Simulation summary

Cs2NaBiCl6 (Fm-3m) | DD-RSH-CAM with spin-orbit coupling | calculated smallest vertical gap relative to the band gap E_g, both from DD-RSH-CAM 0.34 eV
CaAg2Sn2Cl8 (Pnn2) | r2SCAN+rVV10 | modulus of elasticity in shear 6 GPa | elastic modulus (E) 15 GPa